Formula & Symmetry & Case & Method & Remark & WF [eV] \\
\hline
FeB2 & - & (10-10) film, about 10 Å thick, with Mn for the outermost Fe & DFT-LDA & doubtful & 4.88 \\
tetragonal Ba$_{2}$Fe$_{2}$OSe$_{2}$F$_{2}$ & I4/mmm & (100)-oriented surface, 8.2 Å thick film & HSE & - & 3.21 \\
orthorhombic LaAuZn$_{2}$ & Cmcm & (001)-oriented surface, 6.8 Å thick film & r²SCAN & - & 3.94 \\
monoclinic Hf$_{2}$Mo$_{3}$Si$_{4}$ & P2$_{1}$/c & (010)-oriented surface, 10.0 Å thick film & r2SCAN+SOC & - & 3.79 \\
monoclinic MoVS$_{4}$ & Cm & 2D slab, 1 layer thick & rVV10 & - & 6.10 \\
cubic TiIrPdCu & F$\bar{4}$3m & (110)-oriented surface, 4.3 Å thick film & r2SCAN+SOC & doubtful: the cells may differ in a second way, such as a distortion that only some of them made, so their differences needn't come from the stated change & 4.56 \\
VIrCuGa & - & (110) film, about 10 Å thick & GGA-PBEsol & - & 4.81 \\
tetragonal Zr$_{4}$NO & I4$_{1}$md & (110)-oriented surface, 8.0 Å thick film & r²SCAN & - & 3.50 \\
AgSn4 & P4/nbm & (101) surface, 6.6 Å film & HSE & - & 4.16 \\
ZrAl2Si & I4/mmm & (100) surface, 5.7 Å film & MS-PBEl & - & 4.41 \\
orthorhombic Ag$_{2}$CuAl$_{2}$ & Imm2 & (010)-oriented surface, 5.6 Å thick film & r2SCAN+SOC & - & 4.22 \\
hexagonal Sc$_{3}$Cu$_{4}$Si$_{2}$ & P$\bar{6}$2m & (10$\bar{1}$0)-oriented surface, 11.0 Å thick film & vdW-DF2 & - & 3.88 \\